We ran r²SCAN on a Ga atom (bonded to 5 O; 3.73 Å from the defect) at interstitial H (charge +1; as a hydroxyl; nearest metals Ga at 2.3 Å, Ga at 2.6 Å, Ga at 2.7 Å, Ga at 2.7 Å and Ga at 2.9 Å) in amorphous-phase Ga2O3 (remark: such values missed their lab check; a learned potential made the glass) and found that its ⁷¹Ga C_Q is -11.5 MHz and its EFG asymmetry parameter η is 0.57.
We ran LAK on r²SCAN geometries on a Ga atom (bonded to 4 O; 3.45 Å from the defect) at an O vacancy holding one H (charge +1; as H on metal; the missing O was bonded to 1 In and 2 Ga; nearest metals Ga at 1.8 Å, Ga at 1.9 Å, In at 2.4 Å, Ga at 3.2 Å and Ga at 3.5 Å) in In-Ga-Zn oxide (amorphous, 1:4:1 metal atomic ratio) (remark: such values missed their lab check; a learned potential made the glass) and found that its ⁷¹Ga C_Q is -13.6 MHz.
When a Ga atom (bonded to 4 O; 2.75 Å from the defect) at interstitial H (charge +1; as a hydroxyl; nearest metals Zn at 2.3 Å, Zn at 2.4 Å, Zn at 2.5 Å, Ga at 2.8 Å and Zn at 2.8 Å) in In-Ga-Zn oxide (amorphous, 1:3:6 metal atomic ratio) is calculated with LAK on r²SCAN geometries (remark: such values missed their lab check; a learned potential made the glass), the ⁷¹Ga C_Q is 20.6 MHz.
When a Ga atom (with a share of the trapped electrons; neighbours O at 1.82, 1.96 and 2.01 Å; nearest metal In at 2.64 Å; 1.63 Å from the defect) at an O vacancy (charge 0; the missing O was bonded to 2 In and 1 Ga; nearest metals Ga at 1.6 Å, In at 1.7 Å, In at 2.7 Å, In at 2.9 Å and Ga at 3.4 Å) in amorphous In-Ga-O with In:Ga = 1:2 is calculated with LAK on r²SCAN geometries (remark: such values missed their lab check; a learned potential made the glass), the ⁷¹Ga C_Q is -30.7 MHz and the EFG asymmetry parameter η is 0.63.
We ran LAK on r²SCAN geometries on a Ga atom (neighbours O at 1.82, 1.82, 1.83 and 1.84 Å; nearest metal Ga at 2.81 Å; 2.44 Å from the defect) at interstitial H (charge +1; as a hydroxyl; nearest metals Ga at 2.4 Å, Zn at 2.6 Å, Ga at 2.7 Å, Ga at 2.9 Å and Zn at 3.0 Å) in In-Ga-Zn oxide (amorphous, 1:3:2 metal atomic ratio) (remark: such values missed their lab check; a learned potential made the glass) and found that its ⁷¹Ga C_Q is -11.9 MHz and its EFG asymmetry parameter η is 0.35.
When a Ga atom (bonded to 4 O; 3.17 Å from the defect) at an O vacancy holding one H (charge +1; as H on metal; the missing O was bonded to 2 Ga and 1 Zn; nearest metals Ga at 1.7 Å, Zn at 3.0 Å, Ga at 3.0 Å, Ga at 3.2 Å and Ga at 3.5 Å) in amorphous Ga-Zn-O with Ga:Zn = 2:1 is calculated with r²SCAN (remark: such values missed their lab check; a learned potential made the glass; includes a lasting rearrangement of the glass), the ⁷¹Ga C_Q is 19.4 MHz and the EFG asymmetry parameter η is 0.79.
When a Ga atom (bonded to 5 O; 2.10 Å from the defect) at an O vacancy (charge 0; the missing O was bonded to 3 Ga; nearest metals Ga at 1.6 Å, Ga at 1.7 Å, Ga at 2.1 Å, Zn at 2.8 Å and Ga at 3.0 Å) in amorphous Ga-Zn-O with Ga:Zn = 5:1 is calculated with LAK on r²SCAN geometries (remark: such values missed their lab check; a learned potential made the glass), the ⁷¹Ga C_Q is 9.8 MHz.
We ran r²SCAN on a Ga atom (bonded to 4 O; 3.66 Å from the defect) (the higher in coupling of 2 such) at interstitial H (charge -1; as H on metal; nearest metals Ga at 1.6 Å, Ga at 2.4 Å, Zn at 3.0 Å, Zn at 3.2 Å and Zn at 3.3 Å) in amorphous Ga-Zn-O with Ga:Zn = 1:2 (remark: such values missed their lab check; a learned potential made the glass; usually not the lowest form at this charge; includes a lasting rearrangement of the glass) and found that its ⁷¹Ga C_Q is 14.5 MHz and its EFG asymmetry parameter η is 0.38.
We ran r²SCAN on a Ga atom (bonded to 5 O; 3.60 Å from the defect) at an O vacancy (charge +2; the missing O was bonded to 2 In and 1 Ga; nearest metals Ga at 2.0 Å, In at 2.0 Å, In at 2.5 Å, In at 3.4 Å and In at 3.4 Å) in amorphous In-Ga-O with In:Ga = 2:1 (remark: such values missed their lab check; a learned potential made the glass) and found that its ⁷¹Ga C_Q is 14.7 MHz and its EFG asymmetry parameter η is 0.74.
We ran LAK on r²SCAN geometries on a Ga atom (bonded to 4 O; 3.27 Å from the defect) at an O vacancy holding two H (charge 0; as two H on metals; the missing O was bonded to 1 In and 2 Ga; nearest metals In at 1.9 Å, Ga at 2.0 Å, Ga at 2.5 Å, Ga at 3.2 Å and Ga at 3.6 Å) in In-Ga-Zn oxide (amorphous, 2:3:1 metal atomic ratio) (remark: such values missed their lab check; a learned potential made the glass; includes a lasting rearrangement of the glass) and found that its ⁷¹Ga C_Q is 20.5 MHz.
We ran HSE06 on r²SCAN geometries on a Ga atom (bonded to 4 O; 3.54 Å from the defect) at an O vacancy with one H 3.7 Å away (charge +1; as H on metal; the missing O was bonded to 3 In and 2 Zn; the metals nearest to the vacant site are Zn at 2.2 Å, In at 2.2 Å, In at 2.3 Å, In at 2.5 Å and Zn at 2.5 Å) in In-Ga-Zn oxide (amorphous, 2:1:3 metal atomic ratio) (remark: such values missed their lab check; a learned potential made the glass) and found that its ⁷¹Ga C_Q is -19.4 MHz.
We ran HSE06 on r²SCAN geometries on a Ga atom (bonded to 4 O; 3.78 Å from the defect) at interstitial H (charge -1; as a hydroxyl; nearest metals Ga at 2.4 Å, Ga at 2.5 Å, Ga at 2.5 Å, Ga at 2.7 Å and Ga at 2.8 Å) in amorphous In-Ga-O with In:Ga = 1:5 (remark: such values missed their lab check; a learned potential made the glass; metals trap two of the electrons, and in HSE06 such forms are almost never as stable as charge +1) and found that its ⁷¹Ga C_Q is 26.5 MHz.
When a Ga atom (bonded to 4 O; 2.96 Å from the defect) at interstitial H (charge -1; as H on metal; nearest metals Zn at 1.6 Å, Ga at 2.6 Å, Zn at 2.7 Å, Zn at 3.0 Å and Ga at 3.0 Å) in amorphous Ga-Zn-O with Ga:Zn = 1:5 is calculated with r²SCAN (remark: such values missed their lab check; a learned potential made the glass; usually not the lowest form at this charge; includes a lasting rearrangement of the glass; the sign means little, as η is near 1), the ⁷¹Ga C_Q is 11.4 MHz and the EFG asymmetry parameter η is 0.97.
We ran HSE06 on r²SCAN geometries on a Ga atom (bonded to 4 O at 1.83 to 1.90 Å) in In-Ga-Zn oxide (amorphous, 3:2:1 metal atomic ratio) (pristine structure from quench run 4) (remark: such values missed their lab check; a learned potential made the glass) and found that its ⁷¹Ga C_Q is 16.9 MHz.
When a Ga atom (bonded to 4 O; 2.65 Å from the defect) at interstitial H (charge -1; as H on metal; nearest metals Ga at 1.5 Å, Ga at 2.7 Å, Ga at 2.8 Å, Ga at 3.2 Å and Zn at 3.3 Å) in low-density amorphous structure of InGaZnO4 at 5.53 grams per cubic centimetre is calculated with LAK on r²SCAN geometries (remark: such values missed their lab check; a learned potential made the glass; usually not the lowest form at this charge; includes a lasting rearrangement of the glass), the ⁷¹Ga C_Q is -21.2 MHz.
We ran LAK on r²SCAN geometries on a Ga atom (bonded to 4 O; 2.77 Å from the defect) at an O vacancy holding two H (charge +2; as one H on metal and a hydroxyl; the missing O was bonded to 2 Ga and 1 Zn; nearest metals Ga at 1.8 Å, Zn at 1.9 Å, Ga at 2.8 Å, Ga at 3.2 Å and In at 3.5 Å) in In-Ga-Zn oxide (amorphous, 10:1:1 metal atomic ratio) (remark: such values missed their lab check; a learned potential made the glass; the sign means little, as η is near 1) and found that its ⁷¹Ga C_Q is -17.8 MHz.
When a Ga atom (bonded to 4 O; to 5 O without the defect; 3.18 Å from the defect) at interstitial H (charge -1; as H on metal; nearest metals Zn at 1.7 Å, Ga at 1.7 Å, Zn at 2.6 Å, Ga at 3.2 Å and In at 3.3 Å) in In-Ga-Zn oxide (amorphous, 1:1:2 metal atomic ratio) is calculated with r²SCAN (remark: such values missed their lab check; a learned potential made the glass; usually not the lowest form at this charge; includes a lasting rearrangement of the glass), the ⁷¹Ga C_Q is 15.7 MHz and the EFG asymmetry parameter η is 0.07.
We ran HSE06 on r²SCAN geometries on a Ga atom (bonded to 4 O at 1.77 to 1.90 Å) in amorphous Ga-Zn-O with Ga:Zn = 1:1 (pristine structure from quench run 4) (remark: such values missed their lab check; a learned potential made the glass) and found that its ⁷¹Ga C_Q is -27.3 MHz.
When a Ga atom (bonded to 4 O; 2.84 Å from the defect) at interstitial H (charge -1; as a hydroxyl; nearest metals Ga at 2.3 Å, Zn at 2.6 Å, In at 2.7 Å, Ga at 2.8 Å and In at 2.8 Å) in In-Ga-Zn oxide (amorphous, 3:1:2 metal atomic ratio) is calculated with r²SCAN (remark: such values missed their lab check; a learned potential made the glass; it may ionize in a larger cell; metals trap two of the electrons, and in HSE06 such forms are almost never as stable as charge +1), the ⁷¹Ga C_Q is 17.8 MHz and the EFG asymmetry parameter η is 0.70.